Computed values

Formula, Symmetry, Theory, Result
Ir2Sc3Sn3, P-62m, r2SCAN meta-GGA, shear modulus 60.2 GPa; Young's modulus 153 GPa; Poisson's ratio (μ) 0.27; volumetric mass density 9.18 g/cm3; B 111 GPa; AU 0.16
NbTe4Zr, P2/m, r²SCAN+rVV10, electronic density of states at the Fermi level N(EF) 0.54 per eV per atom
CoO2Rb5Se, P4/mmm, r²SCAN+rVV10, in-plane (ab) hole effective mass 16 m_e
Br8HgPb4, C2/m, HSE06 hybrid DFT, calculated lowest direct bandgap 2.53 eV; calculated fundamental gap including spin–orbit effects 1.93 eV; calculated smallest same-k valence-to-conduction gap with SOC 2.07 eV
Mg2Rh4SnY, R-3m, r2SCAN meta-GGA, per-atom electron population of the occupied Y(4d) states 2.2; centre of gravity of the occupied Y 4d states with respect to the Fermi energy -2.67 eV; per-atom electron population of the occupied Rh(4d) states 8.6; centre of gravity of the occupied Rh 4d states with respect to the Fermi energy -2.25 eV; per-atom electron population of the occupied Sn(5s) states 1.3; centre of gravity of the occupied Sn 5s states with respect to the Fermi energy -8.42 eV
N2NiO6, Pa-3, r²SCAN+U, "Pugh's ratio B/G 2.95; compressional wave velocity 5.17 km s⁻¹; shear sound velocity 2.50 km s⁻¹; average acoustic velocity 2.81 km s⁻¹; Debye temperature 373 K; κph,min 1.1 W/mK"
BaGa2Mg2, I4/mmm, r2SCAN meta-GGA, electronic density of states at the Fermi level N(EF) 0.43 per eV per atom
Ga2La2Y, P4/mbm, r2SCAN meta-GGA, mean atomic volume 28.7 Å^3/atom
Sr3CePu2N6, C2/m, r2SCAN meta-GGA, E_hull 9 meV atom⁻¹; E_coh 5.06 eV per atom; volumetric mass density 8.06 g/cm3; SOC-corrected formation energy -1.372 eV per atom
F7Fr2KMn2, I4/mmm, r²SCAN+U, Bader volume averaged over Fr sites 36.9 Å3; Bader volume averaged over K sites 19.4 Å3; Bader volume averaged over Mn sites 9.8 Å3; Bader volume averaged over F sites 15.1 Å3
CaNi2Zn2, I4/mmm, r2SCAN meta-GGA, interband ε2 at 3 eV 9.2; interband ε2 at 5 eV 2.9
Ag2O3Te, P2_1/c, r2SCAN meta-GGA, elastic constant C44 11.5 GPa; elastic constant C55 7.6 GPa; elastic constant C66 12.8 GPa; elastic constant C15 -5.7 GPa; elastic constant C25 -4.6 GPa; elastic constant C35 -0.9 GPa
IMgO6Tl, P312, r2SCAN meta-GGA, splitting of the top two valence bands 0.03 eV
L12 Rh3Ti, -, r2SCAN meta-GGA, Bader volume averaged over Ti sites 8.9 Å3; Bader volume averaged over Rh sites 15.6 Å3
Ba2RhHfO6, Fm-3m, r2SCAN meta-GGA, minimum rhodium–oxygen bond distance d_min 2.01 Å; minimum hafnium–oxygen bond distance d_min 2.07 Å; minimum barium–oxygen bond distance d_min 2.89 Å
GaTaV2, P4/mmm, r2SCAN meta-GGA, unscreened plasma energy of the conduction electrons 2.87 eV; smallest principal Drude plasma energy ħω_p 1.81 eV; lowest plasmon energy ħω_pl 19.74 eV; solar-weighted absorptance of an optically thick sample 45 %; T_lum (film thickness 10 nm) 17 %; hyperbolic window width 0.00 eV